Simulation summary

According to r2SCAN meta-GGA, a Zn-on-Sn substitution (site 3 of 3) in monoclinic Mg6Sn5Bi (space group C2/m) (1/10 substitution) has an average DOS within approximately ±0.4 eV of the Fermi level of 0.357 states/eV per atom.
At the HSE06+D3(BJ) level, trigonal ZrTi2Sn2S10 (space group P3m1) shows a theoretical largest gap near E_F of 1.225 eV and a theoretical highest occupied to lowest unoccupied eigenvalue gap of 1.225 eV.